First-principles data

crystal & symmetry & system & theory & remark & magnetic moment per atom [μB/atom] & experiment \\
\hline
rhombohedral TiBiFe2O6 & R3, No. 146 & -2.4% uniaxial strain along [0001], other dimensions held & PBE+U & - & 0.10 & - \\
monoclinic RuCo & Cm, No. 8 & [001] axis strained uniaxially by -1.5% & DFT (PBE) & - & 0.22 & - \\
tetragonal Sr$_2$ZrVO$_6$ & P4/mmm, No. 123 & - & WC & - & 0.10 & - \\
ScVZn2 & P4/mmm & spins ferromagnetic & DFT-LDA & doubtful: it relaxed to a cell whose proportions differ from the given one's by over 8% & 0.00 & - \\
CoPtNi2 & Pmmm & - & revPBE & - & 0.89 & - \\
CoBi2GeO6 & R3 & -2.25% biaxial strain in the (0001) plane, other dimensions held & DFT-LDA & - & 0.30 & - \\
cubic Pb$_2$ZrRuO$_6$ & Fm$\bar{3}$m, No. 225 & 8 GPa & revTPSS & - & 0.20 & - \\
trigonal CoCu & P3m1, No. 156 & - & DFT (PBE) & - & 0.80 & - \\
trigonal TiCrS$_2$ & P$\bar{3}$m1, No. 164 & - & DFT (PBEsol) & - & 0.84 & - \\
tetragonal Sr$_2$NiWO$_6$ & I4/m, No. 87 & - & PBE+U & - & 0.00 & - \\
CuBrCl & - & sheet & PBE+U & - & 0.33 & - \\
AlCrP$_2$S$_6$ & - & sheet & DFT-LDA & - & 0.15 & - \\
trigonal MoReS$_3$Se & P3m1, No. 156 & biaxially strained by +1.2% in the (0001) plane & DFT (PBE) & - & 0.05 & - \\
orthorhombic Co$_2$Ge & Pnma, No. 62 & - & DFT (PBEsol) & - & 0.43 & - \\
nichromite (NiCr$_2$O$_4$) & - & - & rSCAN & - & 0.57 & saturation moment per atom 0.0471 μB (spinel, 4 K) \\
hexagonal WMo$_2$VS$_8$ & P$\bar{6}$m2, No. 187 & - & PBE+D3(BJ) & - & 0.07 & - \\
hexagonal LaVSe$_2$Te$_2$ & P$\bar{6}$m2, No. 187 & - & rVV10 & - & 0.33 & - \\
B1 CrN & - & - & DFT (PBE) & not the ground state & 1.23 & - \\
hexagonal Fe$_2$SeTe & P$\bar{6}$m2, No. 187 & - & r2SCAN meta-GGA & - & 1.38 & - \\
cubic MgCu$_3$O$_4$ & P$\bar{4}$3m, No. 215 & 8 GPa & MS2 & - & 0.37 & - \\
LaMn2Si2 & I4/mmm & - & LAK & - & 0.88 & saturation moment per atom 0.616 μB (ThCr2Si2 type, powder, 4.2 K, at 20 kOe, Faraday method) \\
tetragonal La$_2$FeAlO$_6$ & P4/mmm, No. 123 & - & r2SCAN meta-GGA & doubtful & 0.47 & - \\
rhombohedral Co$_5$Pd & R32, No. 155 & - & SCAN & - & 1.57 & - \\
rocksalt TbAs & - & biaxially strained by -2.25% in the (001) plane & DFT (PBE) & - & 2.99 & - \\